Calculated properties

Calculations on an O vacancy with 2 N in place of 2 O beside it near the interface of amorphous SiO2 on amorphous InGaZnO4 (1.3 Å into the amorphous InGaZnO4 from interface 1) with r²SCAN (remark: one site in one model; a metastable level in HSE06; the glass itself may hold the carrier; includes a wider rearrangement of the stack; an unsure charge correction; the same calculation in HSE06 missed its lab check) yield a +2/+1 trap level above the valence band edge of amorphous InGaZnO4 of 1.00 eV. With HISS, we obtain for O_i point defect near the interface of a-Al2O3 on a-InGaZnO4 (0.8 Å into the amorphous InGaZnO4 from interface 1, bonded to 1 O at charge +2, bonded to 1 Al + 1 Ga + 1 Zn at charge -2) (remark: one site in one model; includes a wider rearrangement of the stack; the defect moves or rebonds away from this site; not converged with the cell's size; the same calculation in HSE06 missed its lab check) a +1/-2 trap level above the valence band edge of amorphous InGaZnO4 of 1.90 eV.